DFT-LDA predicts that CaZnGe (P63/mmc) has a volume of 20.1 Å³ per atom. MACE-MPA-0 (machine-learned potential) predicts that Nb3Ag2 (I4/mmm) has a volume of 18.2 Å³ per atom. r²SCAN predicts that CsLiZrF6 (P312) has a hole mass (harmonic mean over directions) of 2.466 m_e. GGA-PBEsol predicts that In3AlAs2Sb2 (P3m1) (+2% strain along [0001], no Poisson relaxation) (remark: without LO-TO splitting) has a top optical phonon of 316 cm⁻¹. GGA-PBEsol gives FeAuNi (I4mm) (remark: without LO-TO splitting) a top optical phonon of 254 cm⁻¹. HSE gives MnCuZn6 (P4/mmm) (-1% biaxial strain parallel to (001)) a calculated band gap of 0.00 eV. GGA-PBEsol gives SrInClBr2 (P21/m) (+1.2% biaxial strain in the (001) plane) a calculated smallest direct gap of 2.738 eV. rVV10 gives SbSeBr (P21/m) (remark: without LO-TO splitting) a top optical phonon of 194 cm⁻¹. AM05 predicts that TaWS3Te (P3m1) (+3% uniaxial strain parallel to [1-100]) has a density of states within about 0.2 eV of the Fermi level of 0.439 states/eV per atom. GFN1-xTB (tight binding) predicts that GeSi2 (P3m1) has a volume of 22.7 Å³ per atom. PET-OMat-S (machine-learned potential) gives AgZrRuRh (F-43m) (remark: without LO-TO splitting) a top optical phonon of 169 cm⁻¹. vdW-DF2 gives K2MgHfTe4 (I-42m) an energy of formation of -1.03 eV per atom. r²SCAN predicts that Ac4N2Se3 (C2/m) (lattice parameters set to Ac4N2S3 values) has a calculated band gap of 1.60 eV. OFR2 gives Ru2RhAl3 (Cmmm) a density of states within about 0.2 eV of the Fermi level of 0.638 states/eV per atom. evGW@r²SCAN predicts that LiHfPtGa (F-43m) has a calculated smallest direct gap of 2.662 eV. r²SCAN predicts that Ge2Sn4SiC (Amm2) (-0.8% uniaxial strain parallel to [100]) has a lattice constant a of 4.092 Å, a lattice constant b of 8.260 Å, a lattice constant c of 11.84 Å, a density of 5.479 g/cm³, a mean distance to the nearest neighbour of 2.334 Å and a shortest distance from Ge to its first shell of neighbours of 2.073 Å.